La₃CTe in Pm3̄m, (210) slab by r²SCAN+rVV10 => work function 2.61 eV
Hf₂W₃Al in R3̄m, (011̄5) slab by DFT (r2SCAN) => work function 4.23 eV
NiAl₂GeO₆ in R3 by PBE0 => calculated least direct gap 6.32 eV, calculated band gap with spin-orbit coupling 6.26 eV, density 5.20 g/cm³, energy above competing phases 40 meV/atom
Mg32CrV7O40 in P2/m by r²SCANh => formation energy -2.87 eV per atom
Li₂Pd₂Be in I4/mmm, (001) slab, sites: 2 by RPA, on RPBE's structures => adsorption energy of H in the RPA -0.45 eV, adsorption energy of CO in the RPA -0.10 eV, adsorption energy of H less that of CO in the RPA -0.35 eV
Sc₄Zr₆C₈SCl₃ in P3̄m1, (0001) slab, slab: large by learned potential, on a structure that it relaxed and DFT didn't => adsorption energy of H by a learned potential, on a structure that it relaxed and DFT didn't -0.49 eV, adsorption energy of OH by a learned potential, on a structure that it relaxed and DFT didn't 1.16 eV, adsorption energy of H less that of OH by a learned potential, on a structure that it relaxed and DFT didn't -1.65 eV
BeSi4O9 in C2 by DFT (r2SCAN) => density 2.66 g/cm³, energy above competing phases 22 meV/atom, cohesive energy 6.40 eV/atom
Ti₂Mo₂Tc₂Al in R3̄m by DFT (r2SCAN) => net magnetic moment 0.00 μB per atom